Computed values

optB88-vdW predicts that Sr$_{3}$YPd$_{4}$ in Cm (remark: doubtful: it includes the strain energy of another functional's geometry) has an enthalpy of mixing ΔH$_{mix}$ from the Cmcm end members YPd and SrPd of 25.46 meV atom⁻¹.